Computed values

Cu2ZnSnS4 (I-42m), Nb substituting for Cu, 1 in 10 | AM05 | computed occupied-unoccupied gap: 0.000 eV
I6SnSr2 (#12), nanosheet, 2 layers | HISS+SOC | ionization potential: 6.73 eV
C2In3La9 (#164) | DFT (r2SCAN) | DOS within ~0.4 eV of EF: 0.756 states/eV per atom
Br6Li2U(010) surface (#12), 11.7 Å film | DFT (PBEsol) (remark: doubtful: the run may have ended in a false, metastable or unconverged electronic or spin state) | E_surf: 0.06 J/m²